Crystal & Case & Theory & Remark & Result \\
\hline
α-cristobalite SiO$_2$(101) surface with 4.9 single silanol groups per nm² & band of the bend of OH bonded to Si (mixed with the Si-O stretch of O bonded to Mo and Si; 2 modes per cell) at the reacting site before the step O-Mo(NMe2)3* → O-MoH(NMe2)2* + MeN=CH2 (earlier: Mo(NMe2)4 binds at O-H and loses NMe2 as HNMe2), 1.6 nm² cell & rev-vdW-DF2 & not checked against measurements & out-of-plane IR intensity per cell 290 km/mol \\
hydroxyl-covered (0001) face of alpha-Al$_2$O$_3$ with 15.3 bridged OH groups/nm² & band of the bend of OH bonded to two Al (the highest in wavenumber of 3 such; 5 modes per cell) at the reacting site before the step Ru(dmbd)(CO)3 → Ru(dmbd)(CO)2* + CO (dmbd = 2,3-dimethylbutadiene), 1.4 nm² cell & PBEsol & not checked against measurements; rough, from few k-points & in-plane IR intensity per cell (x + y) 480 km/mol \\
Ru(0001) with no preadsorbed species & band of the skeletal bend at Ti bonded to three N and three Ru (one mode per cell) at the reacting site after the step Ti(NMe2)4 → Ti(NMe2)3* + NMe2*, 1.0 nm² cell & PBEsol & not checked against measurements; the product may have lower forms & out-of-plane IR intensity per cell 0.0 km/mol \\
Al(111) with no preadsorbed species & band of the skeletal bend at C bonded to Mo and O (mixed with the skeletal bend at Mo bonded to three Al and five C; the highest in wavenumber of 4 such; 3 modes per cell) at the reacting site after the step Mo(CO)6 → Mo(CO)5* + CO*, 1.1 nm² cell & PBEsol & not checked against measurements; the product may have lower forms & out-of-plane IR intensity per cell 77 km/mol \\
amorphous InGaZnO$_4$ with 6.9 OH/nm² & band of the scissor of CH2 bonded to C and O (3 modes per cell) at the reacting site after the step O-H* + Si(OEt)4 → O-Si(OEt)3* + EtOH, 1.2 nm² cell & rev-vdW-DF2 & not checked against measurements; one small patch, and a learned potential made the glass; the product may have lower forms & out-of-plane IR intensity per cell 3.0 km/mol \\
β-Si3N4(0001) with 6.0 NH2 and 6.0 NH per nm² & band of the symmetric N-H stretch of weakly hydrogen-bonded NH2 bonded to Si (one mode per cell) at the reacting site after the step N-H* + N-HfCl3* → (N)2HfCl2* + HCl (earlier: HfCl4 binds at N-H and loses Cl as HCl), 1.5 nm² cell & PBEsol & not checked against measurements; another conformer than in r2SCAN+rVV10; the product may have lower forms; rough, from few k-points & in-plane IR intensity per cell (x + y) 110 km/mol \\
OH/H-terminated Ge(100)-(2×1) (one of each per dimer, all OH on the same side of the dimer row) & band of the umbrella of CH3 bonded to N (3 modes per cell) at the reacting site after the step O-H* + Hf(NEtMe)4 → O-Hf(NEtMe)3* + HNEtMe, 1.3 nm² cell & PBEsol & not checked against measurements; the product may have lower forms & out-of-plane IR intensity per cell 0.2 km/mol \\
AlN(10$\bar{1}$0) with NH$_2$ and H coadsorbed one per site on all first-layer Al and N atoms respectively & band of the torsion of NH2 bonded to Al (mixed with the wag of NH2 bonded to Al; one mode per cell) at the reacting site after the step N-H* + N-Hf(NH2)3* → (N)2Hf(NH2)2* + NH3 (earlier: HfCl4 binds at N-H and loses Cl as HCl, then NH3 replaces the grafted group's Cl with NH2, releasing HCl (three times)), 0.9 nm² cell & PBEsol & not checked against measurements; the product may have lower forms; less sure, as it couples to atoms that were held; rough, from few k-points & in-plane IR intensity per cell (x + y) 24 km/mol \\
Rh(111) with no preadsorbed species & band of the rock of CH3 bonded to Al (mixed with the Al-C stretch of CH3 bonded to Al; 2 modes per cell) at the reacting site before the step Cl* + AlMe2* → AlMe2Cl (earlier: AlMe2Cl monomer dissociates at its bond to Cl), 1.0 nm² cell & r2SCAN+rVV10 & not checked against measurements & out-of-plane IR intensity per cell 1.0 km/mol \\
Cu(111) with no preadsorbed species & band of the symmetric Ru-C stretch of CH bonded to two C and Ru (one mode per cell) at the reacting site after the step RuCp2 → Ru(C5H5)* + C5H5*, 0.9 nm² cell & PBEsol & not checked against measurements; the product may have lower forms & out-of-plane IR intensity per cell 3.0 km/mol \\
bare Ir(111) & band of the antisymmetric Ir-O stretch of O bonded to three Ir (2 modes per cell) at the reacting site after the step MoO2Cl2 → MoOCl2* + O*, 1.0 nm² cell & PBEsol & not checked against measurements; the product may have lower forms & out-of-plane IR intensity per cell 0.1 km/mol \\
NH$_2$/H-terminated Si(100)-(2×1) (one of each per dimer, all NH$_2$ on the same side of the dimer row) & band of the umbrella of CH3 bonded to C (mixed with the wag of CH2 bonded to C and N; 3 modes per cell) at the reacting site after the step N-H* + Hf(NEtMe)4 → N-Hf(NEtMe)3* + HNEtMe, 1.2 nm² cell & r2SCAN+rVV10 & not checked against measurements; the product may have lower forms & out-of-plane IR intensity per cell 9.9 km/mol \\
bare hexagonal La2O3(0001) & band of the antisymmetric La-O stretch of O bonded to three La and Si (2 modes per cell) at the reacting site after the step SiMe3(NMe2) → SiMe3* + NMe2*, 1.2 nm² cell & rev-vdW-DF2 & not checked against measurements; the product may have lower forms; less sure, as it couples to atoms that were held & out-of-plane IR intensity per cell 0.7 km/mol \\
GaN(10-10), with one NH2 on each top Ga and one H on each top N & band of the antisymmetric deformation of CH3 bonded to Si (6 modes per cell) at the reacting site after the step N-H* + SiMe3(NMe2) → N-SiMe3* + HNMe2, 1.0 nm² cell & r2SCAN+rVV10 & not checked against measurements; the product may have lower forms & out-of-plane IR intensity per cell 11 km/mol \\
TiN(111) capped by a complete NH layer at the positions of the next N layer & band of the N-H stretch of hydrogen-bonded NH bonded to three Ti (2 modes per cell) at the reacting site after the step N-H* + MoO2Cl2 → N-MoO2Cl* + HCl, 0.9 nm² cell & r2SCAN+rVV10 & not checked against measurements; an idealized termination; the product may have lower forms & out-of-plane IR intensity per cell 10 km/mol \\
Mo(110) with no preadsorbed species & band of the C-H stretch of CH3 bonded to C (the lower in wavenumber of 2 such; one mode per cell) at the reacting site before the step Et* + H* → C2H6 (earlier: C2H6 dissociates at a bond to H), 1.1 nm² cell & PBEsol & not checked against measurements & out-of-plane IR intensity per cell 3.0 km/mol \\